Computed values

alpha-Al2O3 (space group R-3c), C on O's site next to Zn on Al's site, charge +1, C1 symmetry, local vibrational mode: the only one; DFT (r2SCAN) (remark: its lab check passed, but had no case like this; may lie within the host's longitudinal optical band); isotope shift of the harmonic wavenumber (¹³C in place of ¹²C at the defect's C): -15.5 cm-1
α-cristobalite SiO2(101) surface with 4.9 single silanol groups per nm², band of the symmetric N-C stretch of CH3 bonded to N (3 modes per cell) at the reacting site after the step Zr-O-H* + Hf(NMe2)4 → Zr-O-Hf(NMe2)3* + HNMe2 (earlier: ZrCl4 binds at O-H and loses Cl as HCl, then H2O replaces the grafted group's Cl with OH, releasing HCl (three times)), 1.6 nm² cell; r2SCAN+rVV10 (remark: such values missed their lab check in r2SCAN+rVV10; the product may have lower forms); harmonic wavenumber of the band's lowest mode: 937 cm-1; harmonic wavenumber of the band's highest mode: 983 cm-1
Rh(CH2CHCH2)3 on Rh(111); RPBE//rev-vdW-DF2 (remark: the same calculation in rev-vdW-DF2 missed its lab check); adsorption energy (negative if bound): 0.42 eV
H⁻ production by DEA to gas-phase TeH(NiPr2) with Te(NiPr2) as the neutral fragment; CCSD(T)//ωB97X-D3(BJ) (remark: not checked against measurements); thermochemical threshold energy at 0 K: 1.72 eV
Ti5Si3 (space group P63/mcm), C migration by the interstitial mechanism, in the fastest direction, along [001]; RPBE + harmonic transition-state theory on rescaled r2SCAN geometries and vibrations (remark: not checked against measurements; a lower path may have been missed); log10 of the diffusivity in m²/s (100 °C): -50.2; log10 of the diffusivity in m²/s (400 °C): -30.6; log10 of the diffusivity in m²/s (800 °C): -21.5; activation energy of diffusion (Arrhenius slope at 400 °C): 3.27 eV; log10 of the diffusion prefactor D0 in m²/s (400 °C): -6.1
W_Hf near the a-HfO2/monolayer WSe2 interface, 5.9 Å into the amorphous HfO2 from interface 1, at a site bonded to 7 O; HSE06+D3(BJ) (remark: one site in one model; this method missed its lab check); effective correlation energy U (charge +1): 0.31 eV
CoSi2 (space group Fm-3m), cleavage fracture on a (111) plane decorated with Ru_Co substitutional defects, fluorite-type structure, 2.05 Ru per nm² or 1 per 4 primitive cells of the plane, neutral cell, cut between atomic planes 1.53 Å apart, with Si outermost on both sides; RPBE on rescaled r2SCAN geometries (remark: not checked against measurements); change in the relaxed work of separation per Ru atom (its segregation energy from the crystal to the new surface, negative if it embrittles): -0.37 eV; relative change in the relaxed work of separation (from the pure crystal's): -4.5 %; relaxed work of separation (both faces together): 2.51 J/m²
rearranged form of bare monoclinic HfO2(001), then modified (O replaced by 2 F: 0.9 per nm²), recoil ejection of HfF from the surface, kick along the outward normal to the group HfF as a whole with ligands that it shared with its neighbours, which has 6 Hf-O and 1 F-Hf bonds to the surface and whose Hf lies 1.42 Å below the highest atom, 1.06 nm² cell at 0 K, one trajectory after a recoil of 23.85 eV, the departing fragment being the kicked atoms with any ligands that hung on them, less any that have broken away; r2SCAN molecular dynamics; force pulling the departing fragment back (at 100.01 fs): 5.86 eV/Å; force pulling the departing fragment back (at 122.41 fs): -0.89 eV/Å; force pulling the departing fragment back (at 149.62 fs): 2.73 eV/Å; force pulling the departing fragment back (at 179.3 fs): 1.54 eV/Å; force pulling the departing fragment back (at 211.15 fs): 2.69 eV/Å; force pulling the departing fragment back (at 259.93 fs): -0.18 eV/Å